Simulation summary

Experimentally, Cu (Fm-3m) has a transverse speed of sound of 2270 m/s (298 K, rolled) and a Debye temperature of 343 K (fcc). fcc copper was studied in DFT-PBEsol, where its polycrystalline shear wave velocity equals 2.523 km s⁻¹ and its Debye temperature from elastic constants equals 375.4 K.
Zn2MgSe3 [Imm2] was studied in DFT (LDA), where its polycrystalline shear wave velocity equals 2.231 km s⁻¹ and its Debye temperature from elastic constants equals 262.4 K.
MgCd2SeTe2 [Cm] was studied in DFT-PBEsol, where its polycrystalline shear wave velocity equals 1.640 km s⁻¹ and its Debye temperature from elastic constants equals 173.6 K.
Within DFT-PBEsol, hafnium germanate [Cmmm] is found to have a polycrystalline shear wave velocity of 3.808 km s⁻¹ and a Debye temperature from elastic constants of 569.5 K.
Ag3TaSe2Te2 [Cmm2] was studied in DFT-PBEsol, where its polycrystalline shear wave velocity equals 1.364 km s⁻¹ and its Debye temperature from elastic constants equals 146.2 K.
As measured, CdS (wurtzite, P63mc) has a transverse speed of sound of 1.84 km/s and a Debye temperature of 220 K. Within DFT-PBE, zinc-blende cadmium(II) sulfide is found to have a polycrystalline shear wave velocity of 1.959 km s⁻¹ and a Debye temperature from elastic constants of 221.7 K.
Experiment gives Ru (P63/mmc) a transverse speed of sound of 3668 m/s, or 3.668 km/s (polycrystal, 293 K). Experiment gives Ru (hexagonal, P63/mmc) a Debye temperature of 600 K. Within DFT-r2SCAN, face-centered cubic ruthenium metal is found to have a polycrystalline shear wave velocity of 3.944 km s⁻¹ and a Debye temperature from elastic constants of 546.5 K.
Within SevenNet-0 (machine-learned potential), TiHfN2 [Cm] is found to have a polycrystalline shear wave velocity of 3.354 km s⁻¹ and a Debye temperature from elastic constants of 507.3 K.
Within DFT-PBEsol, CaCdMg2S4 [Cm] is found to have a polycrystalline shear wave velocity of 2.037 km s⁻¹ and a Debye temperature from elastic constants of 235.0 K.
MnKAs [P4/nmm] was studied in DFT-PBEsol, where its polycrystalline shear wave velocity equals 2.161 km s⁻¹ and its Debye temperature from elastic constants equals 248.2 K.
SnZnAg2Te4 [Aem2] was studied in SevenNet-0 (machine-learned potential), where its polycrystalline shear wave velocity equals 1.101 km s⁻¹ and its Debye temperature from elastic constants equals 115.2 K.
Within DFT-PBE, Ti2ZrPb3O9 [Cmm2] is found to have a polycrystalline shear wave velocity of 2.088 km s⁻¹ and a Debye temperature from elastic constants of 284.9 K.
Within DFT (LDA), Al2SbAs [P-4m2] is found to have a polycrystalline shear wave velocity of 2.913 km s⁻¹ and a Debye temperature from elastic constants of 329.0 K.
Within SevenNet-0 (machine-learned potential), In3AlO6 [R-3] (R3 order with 12% unlike pairs) is found to have a polycrystalline shear wave velocity of 3.034 km s⁻¹ and a Debye temperature from elastic constants of 441.6 K.
SnGe [P63mc] was studied in GFN1-xTB (tight binding), where its polycrystalline shear wave velocity equals 2.048 km s⁻¹ and its Debye temperature from elastic constants equals 224.7 K.
Within MACE-MPA-0+D3(BJ) (machine-learned potential), Ga3ScO6 [R32] is found to have a polycrystalline shear wave velocity of 3.750 km s⁻¹ and a Debye temperature from elastic constants of 574.6 K.
CaMgNH [C2] was studied in PET-OMat-S (machine-learned potential), where its polycrystalline shear wave velocity equals 4.537 km s⁻¹ and its Debye temperature from elastic constants equals 628.6 K.
BaSrZrSnO6 [P42/mmc] was studied in rigid-ion Morse (force field), where its polycrystalline shear wave velocity equals 3.954 km s⁻¹ and its Debye temperature from elastic constants equals 540.3 K.
Within WC, Ga5PAs4 [I-4] is found to have a polycrystalline shear wave velocity of 2.940 km s⁻¹ and a Debye temperature from elastic constants of 344.4 K.
Al2GaAs2Sb [P3m1] was studied in DFT-r2SCAN, where its polycrystalline shear wave velocity equals 3.016 km s⁻¹ and its Debye temperature from elastic constants equals 340.9 K.
Within DFT-PBEsol, IrAl3 [P-6m2] is found to have a polycrystalline shear wave velocity of 2.167 km s⁻¹ and a Debye temperature from elastic constants of 293.7 K.
Within revPBE, SnGeS2 [Cm] is found to have a polycrystalline shear wave velocity of 2.058 km s⁻¹ and a Debye temperature from elastic constants of 234.0 K.
ZnMg3O4 [R-3m] was studied in DFT-PBE, where its polycrystalline shear wave velocity equals 4.699 km s⁻¹ and its Debye temperature from elastic constants equals 727.0 K.
Within DFT-PBE, barium aluminum niobate [Fm-3m] is found to have a polycrystalline shear wave velocity of 4.002 km s⁻¹ and a Debye temperature from elastic constants of 561.0 K.